{"formula": "monoclinic Ba3Nb2S9", "sg": "P2_1/c", "xc": "HSE06", "computed direct gap Eg^dir [eV]": 2.27, "computed E_gap with SO coupling [eV]": 2.27}
{"formula": "C14H28Eu2N4O24", "sg": "P-1", "xc": "r2SCAN+rVV10", "energy above the convex hull [meV atom⁻¹]": 112, "energy of cohesion [eV per atom]": 4.69, "theoretical density [g/cm³]": 2.32}
{"formula": "rhombohedral Sr3Pb3SnS8", "sg": "R-3m", "xc": "r2SCAN+rVV10 shifted to the HSE06 gap", "computed energy difference ΔE (absorption onset minus band gap) [eV]": 1.24, "direct absorption onset at α = 10 μm⁻¹ [eV]": 3.86, "α_dir(589 nm) [per μm]": 0.15, "ideal solar cell efficiency η (thickness L = 0.5 μm, direct absorption) [%]": 7.4}
{"formula": "rhombohedral Sr2Pd3Au", "sg": "R-3m", "xc": "r²SCAN", "elastic modulus c11 [GPa]": 138, "elastic modulus c12 [GPa]": 62.5, "elastic modulus c13 [GPa]": 62.5, "elastic modulus c33 [GPa]": 155, "elastic modulus c44 [GPa]": 31.4, "elastic modulus c14 [GPa]": 7.9}